[harmonic transition-state theory on r2SCAN+rVV10//rev-vdW-DF2] the reaction Al(CH2CHCH2)Cl* → Al(CH2CHCH2)* + Cl* on Al/Ni-terminated NiAl(110) (remark: the same calculation in rev-vdW-DF2 missed its lab check on barriers): log10 k_f(200 °C) in s⁻¹ = 6.4, log10 k_f(300 °C) in s⁻¹ = 7.6, log10 k_f(400 °C) in s⁻¹ = 8.4, log10(k_rev/s⁻¹) at 300 °C, per site at unit coverages = 11.1
[r2SCAN+rVV10//rev-vdW-DF2] reaction Ru(Me-amd)(CO)* → Ru(Me-amd)* + CO* on Ru(10-15), Me-amd: N,N'-dimethylacetamidinate (remark: this method puts whole depositions too far uphill): reaction energy relative to isolated adsorbed species, without coadsorbate interactions = -0.23 eV
[PBE0-D3(BJ)//ωB97X-D3(BJ)] gas-phase dipolar dissociation e⁻ + Ni(C2H4)(CO)3 → Ni(CO)3⁻ + C2H4⁺ + e⁻ (remark: not checked against measurements): thermodynamic threshold energy at 0 K = 9.70 eV
[ωB97X-D3(BJ)] bimolecular gas-phase abstraction step SiCl3 + ZrCl4 → SiCl4 + ZrCl3: length of the reacting Zr–Cl bond in the first reactant = 2.31 angstrom, Mayer bond order (MBO) of the reactive Zr–Cl bond in the first reactant = 1.12, Hirshfeld partial charge on the Zr atom of the first reactant = 0.63 e
[DD-PBE0] O interstitial in amorphous In-Zn-O (In:Zn = 1:5), averaged over sites, Fermi level at E_C, chemical potential from ½O2 (remark: a learned potential made the glass; not checked against measurements, and a related check on crystals missed): formation energy in charge state 0 = 0.80 eV, formation energy in charge state -2 = -1.23 eV
[GGA-PBEsol] AlZr (Cmcm), randomly placed Zr vacancies, c = 6.2/100 per lattice site, or 12% relative to Zr sites only (remark: many defects may have changed form on relaxing): closest Zr···Zr contact = 2.94 angstrom, minimum Zr–Al nearest-neighbor distance = 2.74 angstrom, closest Al···Al contact = 2.51 angstrom
[optB88-vdW//r2SCAN+rVV10] methylated a-SiO2 slab modeling SiOCH, bearing 2.8 Si-CH3 groups and 1.4 OH groups per nm², reaction [C5H7O2]* + MoO2Cl2 → Cl* + [C5H7O2]MoO2Cl* at a full inhibitor layer of acetylacetone (enol) (bound by Hacac + OH* → C5H7O2* + H2O; 0.7 per nm²), slab cell with a surface area of 1.45 nm² (remark: not checked against measurements; from a constrained structure, not a true saddle; one patch of a glass that a learned potential made; the slab may have a lower form): transition-state level, with the zero of energy at the separated reactants = 1.50 eV, activation barrier relative to the adsorbed state = 2.12 eV
[rev-vdW-DF2//r2SCAN+rVV10] clean Cu(111), reaction C5HF6O2* + H2O → Hhfac + OH* at a full inhibitor layer of hexafluoroacetylacetone (enol) (bound by Hhfac → C5HO2F6* + ½ H2; 2.7 per nm²), slab cell with a surface area of 1.48 nm² (remark: r2SCAN+rVV10 missed its lab check on layers' densities and losses; includes a rearrangement of the surface): activation barrier relative to the adsorbed state = 0.98 eV
[GGA-PBEsol] monoclinic Hf0.5Zr0.5O2, space group P21/c, with Si substituted on 6.25% of the cation sublattice, in-plane lattice fixed to the polar phase's (111) plane at -2% biaxial strain, most stable orientation of this phase, one Hf15Zr15Si2O64 special quasirandom structure (remark: not checked against measurements; the monoclinic phase is strongly distorted): total energy difference with respect to the Pca2_1 ferroelectric film = -29.2 meV per formula unit
[HISS] interstitial O in amorphous In-Ga-Zn oxide (In:Ga:Zn = 1:4:1), at a site where it rests at charge 0 as a peroxide ion, with O bonded to Ga at 1.89 Å, In at 2.11 Å, and O bonded to Ga at 1.94 Å, Zn at 2.10 Å (remark: a learned potential made the glass; not checked against measurements, and a related check on crystals missed; a single hole may be bound too weakly; one site in one model): effective correlation energy U_eff = -0.33 eV
[a mean-field microkinetic model on optB88-vdW//rev-vdW-DF2 (worse than guessing on published processes)] ABC-type thermal ALD of RhAl on Al/Rh-terminated RhAl(110) (A = [RhCl(CO)2]2, B = Al(CH3)3, C = H2), doses: 10 Pa for 2 s then 100 Pa for 10 s then 100 Pa for 10 s, with 5 s purges (remark: this model missed its lab check; growth from the precursor alone may be false; the model has no sink for the precursor's carbon, so any that stays limits growth; self-limited growth, off the film's composition, with solid Al2O3 favoured): net Al deposition per ALD cycle at 100 °C = 0.10 atoms/nm², net Rh deposition per ALD cycle at 100 °C = 4.1 atoms/nm²
[ωB97M-V//ωB97X-D3(BJ)] gaseous GaMe3(PH3), name: trimethyl(phosphine)gallium: C 2p weight in the hole orbital created by vertical ionization = 75 %, Ga 4p weight in the hole orbital created by vertical ionization = 11 %, H 1s weight in the hole orbital created by vertical ionization = 7 %, C 2s weight in the hole orbital created by vertical ionization = 4 %, RMS radius of the vertically ionized orbital = 1.9 angstrom